Simulation summary

With revTPSS, we obtain for eta-Ti3N2 (R-3m) a density of electronic states g(E) within roughly 0.2 eV on either side of the Fermi level of 0.484 states/eV per atom.
Calculations on ZnNiLu₂ (Amm2) with HSE yield a density of electronic states g(E) within roughly 0.2 eV on either side of the Fermi level of 0.610 states/eV per atom and a mean carrier speed at the Fermi energy of 4.155 10⁵ m/s.